Simulation summary

Crystal, Space group, Case, Method, Remark, Result
gaseous RuCl(OH)⁺, -, "quartet, cation of: chloro(hydroxo)ruthenium", ωB97M-V//ωB97X-D3(BJ), -, "sextet–quartet electronic energy gap, E(sextet) − E(quartet) 0.41 eV"
gas-phase reaction Ga(NEtMe)3 → GaH(NEtMe)2 + MeN=CHMe, -, -, CCSD(T)//PBE0-D3(BJ), not checked against measurements, "HTS − H_reactants at 298 K, single step 163.5 kJ mol⁻¹"
the first intermediate in the aqueous cleavage of the Si-H bond of SiH(GeH3)F-H (a cluster model of SiGe) by OH⁻, -, "3 further explicit waters, etchant at 1 mol/L, associative path; at this point: adduct", B3LYP-D4/C-PCM, -, interatomic distance r(Si-H) for the bond to the departing group 1.486 Å; d(Si–O) of the new bond 1.807 Å; ∠(new ligand–central atom–leaving group) 88 degrees
anatase-type TiO2 containing 1 interstitial H and 1 Ti-site Sc for every 16 formula units, -, "lowest-energy config. found, stress = 0, SG Pm, ideal anatase axes a ≤ b", r2SCAN+rVV10, this method missed its lab check, "soft-mode frequency (E ∥ a) 257 1/cm; soft-mode frequency ωs in the b direction 247 1/cm; soft phonon frequency for polarization along c 322 1/cm; soft-mode dielectric strength normalised to the sum over all polar phonons (E ∥ a) 0.38; relative contribution of the soft mode to the lattice dielectric constant along b 0.42; soft-mode fraction of the ionic dielectric tensor component ε_ion,cc 0.14"
amorphous HfO2 surface bearing 6.7 OH groups per nm², -, "reaction O-H* + HfCp2Cl2 → O-Hf(C5H5)2Cl* + HCl (HfCp2Cl2 = dichlorobis(cyclopentadienyl)hafnium) at a full inhibitor layer of aniline (bound by aniline + OH* → C6H6N* + H2O; 4.2 per nm²), less one molecule per cell,, in-plane cell area 1.19 nm², pressure of the gas 10 Pa", transition-state theory on ωB97M-V//r2SCAN+rVV10, "not checked against measurements; a surface atom is drawn up, over an unknown barrier; from a constrained structure, not a true saddle; one patch of a glass that a learned potential made; with estimated vibrations", "log10(r_net / s⁻¹) per site at 150 °C, competing reactions neglected -14.7; log10(r_net / s⁻¹) per site at 250 °C, competing reactions neglected -11.6; log10(r_net / s⁻¹) per site at 350 °C, competing reactions neglected -9.6"
"grain-boundary Mn in fcc Cu (Σ13 symmetric tilt, plane (510), axis [001])", -, "Cu-site substitution, solute areal density 1.02 nm⁻²", PBEsol + Landauer transport, the same calculation in r2SCAN missed its lab check on pure metals' clean boundaries; the functionals differ widely on the added resistance; what a magnetic solute adds depends strongly on the functional; may not be converged, "spin-up RA product 0.234 fΩ m²; specific resistance, ↓ spin channel only 0.335 fΩ m²"
MoCp(CO)2 adsorbed on Mo(111), -, -, rev-vdW-DF2, this method missed its lab check, "ΔE_form (ref. Mo(s), CH4(g), H2O(g), H2(g)) 5.39 eV"
a-C:H with 36 at.% H (modeled as C96H54), -, one H2 molecule, PBE0-D3(BJ) on r2SCAN+rVV10 geometries, the same calculation in r2SCAN+rVV10 missed its lab check on average over such films; the glass is a bond-switching model, "overall permeation barrier along the optimal minimum-energy path (MEP) through the glass, referenced to the isolated gas species (5-cell median) 0.53 eV; overall diffusion barrier along the optimal minimum-energy path (MEP) through the glass, referenced to the lowest-energy site (5-cell median) 0.68 eV"
MgCu4In, F-43m, -, RPBE, not checked against measurements, "ballistic-limit conductance per cross-sectional area, current crossing the (001) plane 0.839 ×10¹⁵ S/m²; ballistic-limit conductance per cross-sectional area, current crossing the (110) plane 0.881 ×10¹⁵ S/m²; ballistic-limit conductance per cross-sectional area, current crossing the (111) plane 0.849 ×10¹⁵ S/m²; ballistic conductance per area, mean over all planes 0.863 ×10¹⁵ S/m²"
an adlayer of Al(CH3) on Al/Co-terminated CoAl(110), -, 0.91 nm² cell, r2SCAN+rVV10//rev-vdW-DF2, not checked against measurements; the slab's lower magnetic state isn't used, "ΔEf per adsorbate at 8.8 nm^-2 vs. Al(s), CH4(g), H2(g), mean -0.91 eV"
gas-phase dissociative ionization e⁻ + SH(NMe2) → SH⁺ + NMe2 + 2 e⁻, -, -, CCSD(T)//ωB97X-D3(BJ), not checked against measurements, thermodynamic threshold energy at 0 K 12.87 eV
ZrIr, Cmcm, "r²SCAN geometry, a < c < b setting", LAK + Boltzmann transport with a constant mean free path, the same calculation in r2SCAN missed its lab check; so anisotropic that a polycrystal's value can lie far from the mean, apparent carrier conc. n_Hall at 295 K (from magnitude of avg. RH) 1.15 ×10²² cm⁻³; μH/λ at 295 K (mean free path λ in nm) 3.11 cm²/(V s)
Ge-I, -, "H_i-N_Ge complex, energetically preferred configuration in each charge state", r²SCAN, "unreliable, as a carrier is only weakly bound", "slope of defect formation energy vs. (001) biaxial tensile strain, charge state -1, Fermi level at VBM 28 meV/%; strain derivative of the defect formation energy for uniaxial stress along [110] (tensile strain positive), charge state -1, EF at the VBM, minimum over defect orientations -19 meV/%; max. dE_f/dε over orientations (uniaxial stress ∥ [110], tensile ε > 0, q = -1, EF = E_VBM) 46 meV/%"
a-InZnO (In:Zn = 5:1), -, "O atom (bonded to 4 In; 3.50 Å from the defect) at interstitial H (charge -1; as H on metal; nearest metals In at 1.9 Å, In at 2.0 Å, In at 2.2 Å, In at 3.2 Å and Zn at 3.3 Å)", r²SCAN, such values missed their lab check; a learned potential made the glass; usually not the lowest form at this charge, oxygen-17 quadrupolar coupling C_Q -1.55 MHz; asymmetry parameter of the nuclear quadrupole interaction 0.54
alpha-Al2O3, R-3c, "point defect H_i, total magnetic moment 0 μB for q = +1 and 1 μB for q = 0", r²SCAN, one charge is never the lowest (negative U); such values missed their lab check, "Franck–Condon energy EFC in final charge state +1, from the ground-state geometry of initial charge state 0 3.89 eV"
bare Rh(111) surface, -, "Al atom (in C4H10AlO; bonded to O and C, and to 2 Rh of the surface) of reacted AlMe2(OiPr) (split into C4H10AlO (on Rh) and CH3 (on Rh)), adsorbed at a surface density of 1.01 × 10¹⁴ per cm²", r2SCAN ΔSCF on r2SCAN+rVV10 geometries, not checked against measurements; other products may be lower, "core-level Al 2p3/2 binding-energy shift (relative to Al bonded to O and 2 C in gaseous AlMe2(OiPr), after adding the adsorbate-free surface's work function) -1.97 eV; initial-state part of the Al 2p3/2 shift (relative to Al bonded to O and 2 C in gaseous AlMe2(OiPr), after adding the adsorbate-free surface's work function) 1.12 eV; final-state (screening) part of the Al 2p3/2 shift (relative to Al bonded to O and 2 C in gaseous AlMe2(OiPr), after adding the adsorbate-free surface's work function) -3.09 eV"